m-HfO<sub>2</sub>, Be substituting for Hf, net spin 0 μB at charge 0 and 1 μB at charge -1, in a metastable form at charge 0; HSE06 (remark: it has rearranged away from the named sites; the same atoms are lower as another defect; one charge is never the lowest (negative U); from an extrapolated curve; such barriers missed their lab check, and real ones can be far lower); classical barrier for electron capture at charge state 0 (configuration-coordinate diagram): 0.00 eV; non-radiative electron-capture barrier by Marcus theory, starting from charge state 0: 0.11 eV
bixbyite In<sub>2</sub>O<sub>3</sub>, In monovacancy, on the In site with 6 O neighbours at a mean 2.19 Å, net spin 0 μB at charge -1 and 1 μB at charge -2, in a metastable form at charge -1; r2SCAN (remark: one charge is never the lowest (negative U); a lower electronic state was found; less sure for a partly filled level; the host also self-traps holes; from an extrapolated curve; such barriers missed their lab check, and real ones can be far lower); height of the crossing point above the initial-state minimum in the configuration coordinate diagram, hole capture at q = -2: 0.01 eV
alpha-quartz SiO<sub>2</sub> (P3<sub>2</sub>21), H interstitial adjacent to As substituting for Si, net spin 0 μB at charge 0 and 1 μB at charge -1; DD-r2SCAN (remark: it has rearranged away from the named sites; one charge is never the lowest (negative U); one vibration describes it poorly; from an extrapolated curve; such barriers missed their lab check, and real ones can be far lower); classical barrier for electron capture at charge state 0 (configuration-coordinate diagram): 0.30 eV; non-radiative electron-capture barrier by Marcus theory, starting from charge state 0: 0.11 eV
4H-SiC, H interstitial adjacent to a H interstitial, net spin 1 μB at charge -1 and 0 μB at charge -2; DD-r2SCAN (remark: one charge is never the lowest (negative U); the pair isn't bound at some charges; the carrier changes its orbital on the way; such barriers missed their lab check, and real ones can be far lower); classical barrier for electron capture at charge state -1 (configuration-coordinate diagram): 0.36 eV; non-radiative electron-capture barrier by Marcus theory, starting from charge state -1: 0.45 eV; ΔE<sub>b</sub> for h⁺ capture (Marcus), initial charge state -2: 0.35 eV
InGaZnO<sub>4</sub> (P2/m), H interstitial adjacent to W substituting for In, with its cations ordered, on the In site with 6 O neighbours at a mean 2.19 Å, net spin 1 μB at charge +3 and 2 μB at charge +2; r2SCAN (remark: the pair isn't bound at some charges; from an extrapolated curve; such barriers missed their lab check, and real ones can be far lower); classical barrier for electron capture at charge state +3 (configuration-coordinate diagram): 0.08 eV; non-radiative electron-capture barrier by Marcus theory, starting from charge state +3: 0.09 eV; ΔE<sub>b</sub> for h⁺ capture (Marcus), initial charge state +2: 0.23 eV
alpha-GaN, Rh interstitial, net spin 2 μB at charge +1 and 1 μB at charge 0; HISS (remark: one vibration describes it poorly; such barriers missed their lab check, and real ones can be far lower); classical barrier for electron capture at charge state +1 (configuration-coordinate diagram): 0.08 eV; non-radiative electron-capture barrier by Marcus theory, starting from charge state +1: 0.00 eV; ΔE<sub>b</sub> for h⁺ capture (Marcus), initial charge state 0: 0.20 eV
diamond cubic Si, Ge interstitial, net spin 0 μB at charge +2 and 1 μB at charge +1; r2SCAN (remark: one charge is never the lowest (negative U); such barriers missed their lab check, and real ones can be far lower); height of the crossing point above the initial-state minimum in the configuration coordinate diagram, hole capture at q = +1: 0.08 eV
β-Ga<sub>2</sub>O<sub>3</sub> (C2/m), As substituting for O, on the O site with 3 Ga neighbours at a mean 1.91 Å, net spin 1 μB at charge 0 and 0 μB at charge -1; DD-r2SCAN (remark: one charge is never the lowest (negative U); such barriers missed their lab check, and real ones can be far lower); classical barrier for electron capture at charge state 0 (configuration-coordinate diagram): 0.11 eV; non-radiative electron-capture barrier by Marcus theory, starting from charge state 0: 0.11 eV
beta-Si3N4 (P63/m), O on N's site, on the N site with 3 Si neighbours at a mean 1.73 Å, net spin 1 μB at charge 0 and 0 μB at charge -1; r2SCAN (remark: one charge is never the lowest (negative U); from an extrapolated curve; such barriers missed their lab check, and real ones can be far lower); height of the crossing point above the initial-state minimum in the configuration coordinate diagram, hole capture at q = -1: 1.06 eV
m-ZrO<sub>2</sub>, Co substituting for Zr, net spin 5 μB at charge +2 and 4 μB at charge +1; HSE06 (remark: the same atoms are lower as another defect; the spin is unsure; the host also self-traps holes; such barriers missed their lab check, and real ones can be far lower); height of the crossing point above the initial-state minimum in the configuration coordinate diagram, hole capture at q = +1: 0.10 eV
HfZrO4 (Pc), Pt on Hf's site, net spin 1 μB at charge -1 and 0 μB at charge -2, in a metastable form at charge -2; HISS (remark: one vibration describes it poorly; such barriers missed their lab check, and real ones can be far lower); classical barrier for electron capture at charge state -1 (configuration-coordinate diagram): 0.33 eV; non-radiative electron-capture barrier by Marcus theory, starting from charge state -1: 0.24 eV
wurtzite AlN (P6<sub>3</sub>mc), N monovacancy, net spin 0 μB at charge +3 and 1 μB at charge +2; r2SCAN (remark: such barriers missed their lab check, and real ones can be far lower); height of the crossing point above the initial-state minimum in the configuration coordinate diagram, hole capture at q = +2: 0.19 eV; ΔE<sub>b</sub> for h⁺ capture (Marcus), initial charge state +2: 0.19 eV
HfSiO4 (I41/amd), interstitial H, net spin 0 μB at charge +1 and 1 μB at charge 0; r2SCAN (remark: one charge is never the lowest (negative U); the carrier changes its orbital on the way; one vibration describes it poorly; from an extrapolated curve; such barriers missed their lab check, and real ones can be far lower); classical barrier for electron capture at charge state +1 (configuration-coordinate diagram): 0.72 eV; non-radiative electron-capture barrier by Marcus theory, starting from charge state +1: 0.54 eV; ΔE<sub>b</sub> for h⁺ capture (Marcus), initial charge state 0: 0.12 eV
zinc-blende InP (F-43m), Au on In's site, net spin 2 μB at charge 0 and 1 μB at charge -1; HISS (remark: the spin is unsure; from an extrapolated curve; such barriers missed their lab check, and real ones can be far lower); classical barrier for electron capture at charge state 0 (configuration-coordinate diagram): 1.40 eV; height of the crossing point above the initial-state minimum in the configuration coordinate diagram, hole capture at q = -1: 0.27 eV
α-Al<sub>2</sub>O<sub>3</sub> (R-3c), Fe substituting for Al, net spin 3 μB at charge +2 and 2 μB at charge +1; r2SCAN (remark: such barriers missed their lab check, and real ones can be far lower); height of the crossing point above the initial-state minimum in the configuration coordinate diagram, hole capture at q = +1: 0.05 eV; ΔE<sub>b</sub> for h⁺ capture (Marcus), initial charge state +1: 0.05 eV